Calculated properties

Cd2ZnHgTe4 in Cm
functional: r2SCAN
bulk modulus B0: 42 GPa

TaVP2 in Imm2
functional: PBEsol
bulk modulus B0: 203 GPa

SiGe7 in P-43m
functional: MACE-MPA-0 (machine-learned potential)
bulk modulus B0: 75 GPa

zinc-blende gallium antimonide
functional: PBE
bulk modulus B0: 46 GPa
experiment: bulk modulus = 56 GPa (zincblende)

Zn5S4Te in I-4m2
functional: PET-OMat-S (machine-learned potential)
bulk modulus B0: 62 GPa

Na4SrCaV8O24 in P422
functional: PET-OMAD-S+D3(BJ) (machine-learned potential)
bulk modulus B0: 48 GPa

Nb3Sb in Pm-3n
functional: PBEsol
bulk modulus B0: 187 GPa

Cd2Zn3S3Se2 in R3m
functional: Stillinger-Weber (force field)
bulk modulus B0: 73 GPa

Mn3MgC in Pm-3m
functional: PBEsol
remark: doubtful
bulk modulus B0: 108 GPa

TaNb2WO8 in P-1
functional: MACE-MPA-0 (machine-learned potential)
remark: doubtful: it relaxed to a cell whose proportions differ from the given one's by over 8%
bulk modulus B0: 178 GPa

CoNiGe2Si2 in R-3m
functional: PET-OMat-S (machine-learned potential)
bulk modulus B0: 140 GPa

SnPbSi3CGe4 in Cm
functional: PET-MAD-S 1.6 (machine-learned potential)
bulk modulus B0: 72 GPa

BiSbTe3 in P2/m
functional: PET-MAD-S 1.6+D3(BJ) (machine-learned potential)
bulk modulus B0: 28 GPa

LuSiGeNbO8 in I-4m2
functional: SevenNet-l3i5 (machine-learned potential)
bulk modulus B0: 205 GPa

CoAuInBi in Pmn21
functional: PET-OMat-S (machine-learned potential)
remark: doubtful: it relaxed to a cell whose proportions differ from the given one's by over 8%
bulk modulus B0: 74 GPa

CsRbCd2F6 in Fm-3m
functional: PBE
bulk modulus B0: 54 GPa